Calculated properties

trigonal SbBP2 in P3m1 was studied in DFT-PBEsol, where its lowest zone-centre optic mode frequency (negative when imaginary) equals -35.98 cm-1.

Within DFT-HSE06, tetragonal CuCdSn2Sb4 in I-4 is found to have a density of states within about 0.2 eV of the Fermi energy of 0.353 states/eV per atom.

tetragonal scheelite BiVO4 in I41/a (+2% uniaxial strain along [001], other dimensions held) was studied in DFT-r2SCAN, where its lowest zone-centre optic mode frequency (negative when imaginary) equals 27.76 cm-1, its ⟨ε∞⟩ equals 6.357, its n_avg (long-wavelength limit, mean over directions) equals 2.521 and its ne − no equals -0.206. Measurements on unstrained BiVO4 (phase not stated) find a refractive index of 2.45 (at 670 nm, mean index).

tetragonal Ag4H3F in I4/mmm was studied in DFT-r2SCAN, where its formation energy per atom equals -0.04 eV/atom.

Within HISS, hexagonal MoNi5 in P-62m is found to have a calculated Eg of 0.00 eV.

tetragonal B2NP in P-4m2 was studied in DFT (LDA), where its directional harmonic mean hole mass ⟨1/mh*⟩⁻¹ equals 0.279 m_e.

Within DFT-PBEsol, rhombohedral NaAlSbH in R3m is found to have an ε(0) of 16.1.

hexagonal Ni2Ge in P6_3/mmc (under biaxial strain of +1% in the (11-20) plane, other dimensions fixed) was studied in DFT-HSE06, where its density of states within about 0.2 eV of the Fermi energy equals 0.423 states/eV per atom, its energy difference ΔE with respect to the unstrained lattice equals 2.808 meV per atom and its mean in-plane stress (negative in compression) equals 3.842 GPa.

rhombohedral TiZr4 in R-3m was studied in MACE-MPA-0 (machine-learned potential), where its lowest zone-centre optic mode frequency (negative when imaginary) equals -48.65 cm-1.

Within DFT-r2SCAN, tetragonal Zn4Ag4Ge in I4/mmm is found to have a density of states within about 0.2 eV of the Fermi energy of 0.265 states/eV per atom.

orthorhombic TaWMo2 in Cmmm was studied in DFT-PBEsol, where its volume per atom equals 15.9 Å3/atom.

Within DFT-r2SCAN, orthorhombic GeC in Ama2 is found to have a volume per atom of 16.1 Å3/atom.